DFT results

La2Cu2AsO2S (space group P4mm); DFT (r2SCAN); mean Bader basin volume (La): 19.3 Å³; mean Bader basin volume (Cu): 13.6 Å³; mean Bader basin volume (As): 25.6 Å³; mean Bader basin volume (O): 12.9 Å³; mean Bader basin volume (S): 23.7 Å³
Na4NiPoO6 (space group P-1); r2SCAN+U; energy above hull: 0.0 meV/atom; density: 5.28 g/cm³; formation energy with spin-orbit coupling: -1.480 eV/atom
Ca2HgSn (space group Fm-3m); DFT (r2SCAN); bulk modulus: 40 GPa
Mn2FeRh3 (space group P4/mmm); DFT (r2SCAN); volume: 13.8 Å³/atom
Rb2AgGdF6 (space group Fm-3m); DFT (r2SCAN); energy of formation: -3.12 eV/atom
HfPdZn (space group P4/mmm); DFT (r2SCAN); volume: 16.5 Å³/atom
Mg6Rh2Pt (space group P42/mnm); DFT (r2SCAN); absorption of a small sphere in water (400 to 700 nm): 21 μm²/μm³; absorption of a small sphere in water (700 to 1350 nm): 5.7 μm²/μm³
Cs2SrGeCl6 (space group Fm-3m); r2SCAN+rVV10; electrons per atom (filled shells, Cs 5p): 6.0; band centre from the valence band top (filled shells, Cs 5p): -7.34 eV; electrons per atom (filled shells, Ge 4s): 2.0; band centre from the valence band top (filled shells, Ge 4s): -5.36 eV; electrons per atom (filled shells, Ge 4p): 1.5; electrons per atom (filled shells, Cl 3p): 5.7